GaAs with 1×10¹³ cm⁻³ Ge at −0.31% strain by effective-mass theory with HSE06 parameters and dopant level, in ionisation statistics => freeze-out temperature 36.9 K
boron-doped silicon (1.5×10¹⁴ cm⁻³) at a strain of +0.5% by effective-mass theory with HSE06 parameters and dopant level, in ionisation statistics => freeze-out temperature 54.8 K
+0.43%-strained GaP with Mg impurities at a density of 4×10¹⁴ cm⁻³ by effective-mass theory with HSE06 parameters and dopant level, in ionisation statistics => freeze-out temperature 73.2 K